Computed values

According to RPA@PBEsol//r2SCAN+rVV10, acetylacetone (enol) adsorbed on α-cristobalite SiO2(101) with 4.9 F per nm² (coverage 0.61 per nm², intact) (remark: not checked against measurements) has an E_ads (negative for stable adsorption) of -0.43 eV.
At the CCSD(T)-corrected RPA+rSE//r2SCAN+rVV10 level, RuCp2 adsorbed on Si(100)-(2×1), with one H on each dimer atom (intact molecule, surface coverage 0.85 nm^-2) (remark: not checked against measurements) shows an E_ads (negative for stable adsorption) of -0.53 eV.